Calculated properties

- body-centered cubic Ta, at 2 GPa: PBEsol computed bandgap energy 0.0 eV; vs measured: Ta (Im-3m) at ambient pressure: band gap = 0 eV (a metal, no gap)
- PbAgOF in #129: r²SCAN computed bandgap energy 1.3 eV
- PbLa2TiO6 in #148: PBE computed bandgap energy 2.2 eV
- MoGaAs in #107, +1.6% biaxial strain in the (110) plane, other dimensions held: LDA computed bandgap energy 0.0 eV
- BaSrHfTiO6 in Pmm2: PBE computed bandgap energy 2.5 eV
- WSeTe in #164: rVV10 computed bandgap energy 0.6 eV
- ScCu2GaO4 in P-3m1, at 12 GPa: r2SCAN0 computed bandgap energy 3.9 eV
- SnPbGeSi in #25, -3% biaxial strain in the (001) plane: PBEsol computed bandgap energy 0.0 eV